With r²SCAN, we obtain for substitutional Sn on Al sites at the (112)[11̄0] symmetric tilt grain boundary of θ-phase CuAl₂ (solute on the Al site 2.0 Å away from the interface plane, boundary area of 0.83 nm² per solute atom) (remark: not checked against measurements) an E_seg vs. substitutional solute in bulk CuAl₂ (E_seg < 0: segregation favored) of 0.04 eV.